r2SCAN+rVV10 predicts that the 99Ru Mössbauer spectrum of Li2RuBr6 (space group P-31m) has a Ru isomer shift δ (vs. Ru metal) of -0.48 mm/s, a Ru quadrupole coupling constant of 1.55 mm/s, a V_zz(Ru) of 20.0 ×10²¹ V/m² and a η_Q(Ru) of 0.02. r²SCAN gives the 99Ru Mössbauer spectrum of Y4Ni2Ru (space group C2/m) a Ru isomer shift δ (vs. Ru metal) of 0.23 mm/s, a Ru quadrupole coupling constant of -0.61 mm/s, a V_zz(Ru) of -7.91 ×10²¹ V/m² and a η_Q(Ru) of 0.82. r²SCAN predicts that the 99Ru Mössbauer spectrum of MoRuRhIr (space group Pmmm) has a Ru isomer shift δ (vs. Ru metal) of -0.06 mm/s, a Ru quadrupole coupling constant of -0.16 mm/s, a V_zz(Ru) of -2.03 ×10²¹ V/m² and a η_Q(Ru) of 0.62. r2SCAN+rVV10 gives the 99Ru Mössbauer spectrum of BaRu2Sb2 (space group I4/mmm) a Ru isomer shift δ (vs. Ru metal) of -0.65 mm/s, a Ru quadrupole coupling constant of 0.06 mm/s, a V_zz(Ru) of 0.81 ×10²¹ V/m² and a η_Q(Ru) of 0.00. r²SCAN gives the 99Ru Mössbauer spectrum of Y2Co3Ru (space group R-3m) a Ru isomer shift δ (vs. Ru metal) of 0.14 mm/s, a Ru quadrupole coupling constant of -0.28 mm/s, a V_zz(Ru) of -3.65 ×10²¹ V/m² and a η_Q(Ru) of 0.00. r²SCAN predicts that the 99Ru Mössbauer spectrum of La6RuAg5 (space group Cmmm) has a Ru isomer shift δ (vs. Ru metal) of 0.15 mm/s, a Ru quadrupole coupling constant of 0.15 mm/s, a V_zz(Ru) of 1.94 ×10²¹ V/m² and a η_Q(Ru) of 0.69. r2SCAN+rVV10 gives the 99Ru Mössbauer spectrum of C38H30Cl2O2P2Ru (space group P-1) a Ru isomer shift δ (vs. Ru metal) of -0.28 mm/s, a Ru quadrupole coupling constant of 1.12 mm/s, a V_zz(Ru) of 14.4 ×10²¹ V/m² and a η_Q(Ru) of 0.56. r²SCAN predicts that the 99Ru Mössbauer spectrum of VMnRu2 (space group P4/mmm) has a Ru isomer shift δ (vs. Ru metal) of -0.04 mm/s, a Ru quadrupole coupling constant of -0.18 mm/s, a V_zz(Ru) of -2.31 ×10²¹ V/m² and a η_Q(Ru) of 0.42.